compound	symmetry	case	method	remark	specific surface energy [J m-2]
orthorhombic PrSi	Pnma	(211) facet	r2SCAN meta-GGA	-	1.05
monoclinic Ga3AlN4	Cm	(10-1) facet	r2SCAN meta-GGA	-	2.00
double perovskite Sr2AlTaO6	Fm-3m	(311) facet	r2SCAN meta-GGA	-	1.47
monoclinic Sr2GaRuO6	C2/m	(111) facet	r2SCAN meta-GGA	-	1.34
rhombohedral Hf6ON	R-3	(0001) facet	r2SCAN meta-GGA	-	1.99
tetragonal Hf4NiIr	I422	(310) facet	r2SCAN meta-GGA	-	2.04
tetragonal FeAl3	P42/mnm	(101) facet, without spin polarization	r2SCAN meta-GGA	may be polar	2.04
HgB4O7	Pmn21	(100) surface	r2SCAN meta-GGA	-	0.93
cubic Lu3SnC	Pm-3m	(210) facet	r2SCAN+rVV10	-	1.77
monoclinic OsGe2	C2/m	(110) facet	r2SCAN meta-GGA	-	1.41
tetragonal LiIn2PSe2	I-4m2	(001) facet	r2SCAN+rVV10	-	0.49
orthorhombic TaRuB	Pmma	(311) facet	r2SCAN+rVV10	-	3.20
orthorhombic Mg6Pb2Si	Immm	(001) facet	r2SCAN meta-GGA	-	0.64
Nb5Si3	P63/mcm	(11-22) surface	r2SCAN meta-GGA	-	2.15
cubic Ba2ZnTeO6	Fm-3m	(311) facet	r2SCAN meta-GGA	-	1.18
InGa3As4	P-43m	(100) surface	r2SCAN+rVV10	-	0.97